Calculated properties

[r2SCAN] Pd4Au4In in I4/mmm: unscreened Drude plasma frequency ħω_p = 6.85 eV, smallest eigenvalue of the unscreened plasma frequency tensor = 6.56 eV, plasmonic FOM (−Re ε/Im ε) at 633 nm = 0.53, solar absorptance of an opaque sample = 34 %, T_lum (film thickness 10 nm) = 34 %, width of the hyperbolic region = 0.00 eV
[r2SCAN] Ru5Ir in P-62m, no. 189: imaginary part of the interband dielectric function at 3 eV = 33, imaginary part of the interband dielectric function at 5 eV = 9.1
[r2SCAN] Li3Dy2ErSe6 in C2/m, no. 12: hole effective mass perpendicular to the ab plane = 0.36 mₑ, mh* (∥ a) = 1.8 mₑ, mh* along b = 1.8 mₑ
[r2SCAN + SOC] C13H11N3O2 in Cc, no. 9: valence-band spin splitting = 0.00 meV, conduction-band spin splitting Δc = 0.00 meV